DFT results

At the transition-state theory on optB88-vdW//r2SCAN+rVV10 level, the reaction O-[C6H15Si]* + MoCl5 → O-MoCl4* + [C6H15Si]Cl at a full inhibitor layer of (tert-butyl)(dimethylamino)dimethylsilane (bound by SiMe2(tBu)(NMe2) + H* → SiC6H15* + C2H7N; 2.1 per nm²) on a-SiO2 (4.1 OH/nm²) (supercell area 1.45 nm², p_gas = 10 Pa) (remark: not checked against measurements; a higher saddle may lie on the way; one patch of a glass that a learned potential made; the slab has a lower form; with estimated vibrations) shows a log10(r_net / s⁻¹) per site at 250 °C, competing reactions neglected of -22.7, a log10(r_net / s⁻¹) per site at 400 °C, competing reactions neglected of -17.9 and a log10(r_net / s⁻¹) per site at 550 °C, competing reactions neglected of -14.9.